Cu2InScO4 [P-3m1], under biaxial strain of +1.5% in the (11-20) plane / GLLB-SC / effective mass of electrons: 0.50 m0
GaAlAsSb [R3m] / PBE (remark: doubtful: the gap is so narrow that the bands may be inverted) / effective mass of electrons: 0.05 m0
InAlN2 [P3m1], on the lattice of ScAlN2 / PBE / effective mass of electrons: 0.19 m0
erniggliite (Tl2As2SnS6), under biaxial strain of -1.2% in the (0001) plane / GLLB-SC / effective mass of electrons: 0.42 m0
GeSiO4 [P-421m] / PBEsol / effective mass of electrons: 0.34 m0
CdAl4O7 [C2/c], uniaxial strain ∥ [100]: -1.2% / rSCAN / effective mass of electrons: 0.42 m0
PbSnHfZrO6 [F-43m] / vdW-DF2 / effective mass of electrons: 0.28 m0
zinc metavanadate [C2], uniaxial strain ∥ [001]: +1% / PBE / effective mass of electrons: 3.24 m0
Y2AlN3 [Immm] / optB88-vdW (remark: doubtful) / effective mass of electrons: 0.30 m0
In3Ga2AlP6 [Cm] / r2SCAN+D3(BJ) / effective mass of electrons: 0.14 m0
TiGeC2 [P63mc] / PBEsol (remark: doubtful) / effective mass of electrons: 0.45 m0
Al4Sb3P [P-43m], +3% strain along the [111] axis, no transverse cell relaxation / GLLB-SC / effective mass of electrons: 0.23 m0
MgCdCu4Si2Se8 [Pm], under biaxial strain of +1% in the (001) plane / PBEsol / effective mass of electrons: 0.09 m0
WMoTe4 [P-6m2], under biaxial strain of +1.5% in the (0001) plane / WC (remark: doubtful) / effective mass of electrons: 0.50 m0
Mg2Br3Cl, sheet / r2SCAN / effective mass of electrons: 0.37 m0
MgZn6O7 [C2/m] / PBE / effective mass of electrons: 0.21 m0
GaAlN2 [P3m1], under biaxial strain of -1.5% in the (0001) plane / vdW-DF2 / effective mass of electrons: 0.26 m0
cadmium zirconate [R3c] / PBEsol / effective mass of electrons: 0.41 m0
WSeTe, 2D sheet / PBEsol (remark: doubtful) / effective mass of electrons: 0.53 m0
Y5InN6 [C2/m] / LDA / effective mass of electrons: 0.24 m0
Si5GeN8 [Cc], +2% biaxial (001) strain at constant perpendicular cell length / PBEsol / effective mass of electrons: 0.46 m0
WSSe [Cm], uniaxial strain ∥ [010]: -1.5% / PBE+D3(BJ) / effective mass of electrons: 0.49 m0
WMo3Te8 [Imm2], -3.6% biaxial (001) strain at constant perpendicular cell length / rev-vdW-DF2 / effective mass of electrons: 0.42 m0
CsKTe [F-43m] / LDA / effective mass of electrons: 0.30 m0